Within DFT (PBE), the (001) face of reidite (ZrSiO₄) (13.1 Å film) (remark: doubtful: it includes the strain energy of another functional's geometry) is found to have a specific surface energy of 0.85 J m⁻².
Within DFT-LDA, the (11-20) face of Ga₂PAs (R3m, No. 160) (3.9 Å film) is found to have a specific surface energy of 0.71 J m⁻².